{"formula": "Cu2SnTe3", "sg": "Imm2", "case": "(010) surface, 12.9 Å film", "xc": "r²SCAN+SOC", "electronic density of states near the Fermi level (within about 0.2 eV) [states/eV per atom]": 0.072}
{"formula": "CaMgPd", "sg": "Pnma", "case": "(100) surface, 14.5 Å film", "xc": "HSE", "computed band gap Eg [eV]": 0.00}
{"formula": "A15 Nb3Si", "sg": "Pm-3n", "case": "Pt substituting for Nb, 1 in 24", "xc": "r²SCAN", "substitution energy E_sub [eV]": -1.30}
{"formula": "GaLa2Ni2", "sg": "Cmmm", "case": "Ni_Ga^0, 30-atom supercell", "xc": "GGA-PBEsol", "electronic density of states near the Fermi level (within about 0.4 eV) [states/eV per atom]": 0.789}
{"formula": "FeIr2Mg (1 1 0)", "sg": "Fm-3m", "case": "8.5 Å thick layer", "xc": "rVV10", "surface energy σ [J/m^2]": 2.10}
{"formula": "MoO3 (molybdenum trioxide)", "sg": "Cc", "measured": "MoO3 (Pnma): band gap 2.9 eV (direct)", "xc": "r²SCAN", "remark": "doubtful", "computed band gap Eg [eV]": 2.88}
{"formula": "BaP4Pd2 (1 0 0)", "sg": "I4/mmm", "case": "10.2 Å thick layer", "xc": "r²SCAN", "surface energy σ [J/m^2]": 0.58}
{"formula": "PS2Y3 (11-20)", "sg": "P-3m1", "case": "7.8 Å thick layer", "xc": "r²SCAN", "E_vac − EF [eV]": 2.91}
{"formula": "Ga4NP2Sb", "sg": "P3m1", "xc": "GGA-PBEsol", "B0 [GPa]": 80}
{"formula": "Ge2TiZr2", "sg": "P4/mbm", "case": "V_Zr^0, 30-atom supercell, referenced to the pure elements", "xc": "r²SCAN+D3(BJ)", "formation energy [eV]": 3.88}
{"formula": "Pd2B", "sg": "Pnnm", "case": "Al substituting for B, 1 in 8", "xc": "r²SCAN+SOC", "remark": "doubtful: it includes the strain energy of another functional's geometry", "substitution energy E_sub [eV]": -0.07}
{"formula": "MoN2Na4S2", "sg": "P-1", "xc": "HSE", "E_form [eV atom⁻¹]": -0.74}
{"formula": "Br2Li4NNa (11-20)", "sg": "R-3m", "case": "9.5 Å thick layer", "xc": "HSE12s", "IP [eV]": 3.96}
{"formula": "AgAlCd2S4", "sg": "I-42m", "xc": "GGA-PBEsol", "computed max. energy gap near EF [eV]": 1.280, "computed highest occupied to lowest unoccupied eigenvalue gap [eV]": 1.280}
{"formula": "ScMnFe4", "sg": "F-43m", "case": "Al substituting for Fe, 1 in 16", "xc": "r²SCAN", "substitution energy E_sub [eV]": -1.19}
{"formula": "AlB2N2P", "sg": "P3m1", "case": "Si_N (site 2 of 4), 25% Si doping", "xc": "r²SCAN+rVV10", "electronic density of states near the Fermi level (within about 0.4 eV) [states/eV per atom]": 0.113}
{"formula": "PdRh2S4", "sg": "I41/amd", "case": "S_Rh^0, 28-atom supercell", "xc": "HSE", "electronic density of states near the Fermi level (within about 0.4 eV) [states/eV per atom]": 0.385}
{"formula": "LaScAl2", "sg": "P4/mmm", "case": "(110) surface, 12.5 Å film", "xc": "r²SCAN", "E_vac − EF [eV]": 3.28}
{"formula": "BrClIn2O8Sb4", "sg": "I4/mmm", "xc": "revTPSS", "hole effective mass (harmonic mean over directions) [m_0]": 0.682}
{"formula": "Ca2Nb4Ir3Pt", "sg": "Amm2", "xc": "r²SCAN", "remark": "doubtful: the cell and its end members may not have kept one structure", "ΔE_mix vs. I4/mmm CaNb2Ir2 and I4/mmm CaNb2Pt2 [meV per atom]": -7.305}
{"formula": "luzonite (AsCu3S4)", "case": "Hg_Cu (site 1 of 2), 1 of 15 replaced", "xc": "MACE-MPA-0 (machine-learned potential)", "substitution energy E_sub [eV]": 0.78}
{"formula": "Ge6SSe3Te2", "sg": "P1", "case": "Sb substituting for Te (site 2 of 2), 1 in 8", "xc": "r²SCAN", "remark": "doubtful: it relaxed to a cell whose proportions differ from the given one's by over 8%", "substitution energy E_sub [eV]": 0.60}
{"formula": "VCo3", "sg": "Pm-3m", "case": "Pd substituting for V, 1 in 8", "xc": "HISS", "electronic density of states near the Fermi level (within about 0.4 eV) [states/eV per atom]": 0.358}
{"formula": "Pd2Sr2Zn3 (0 1 0)", "sg": "C2/m", "case": "10.3 Å thick layer", "xc": "r²SCAN+D3(BJ)-ATM", "surface energy σ [J/m^2]": 1.09}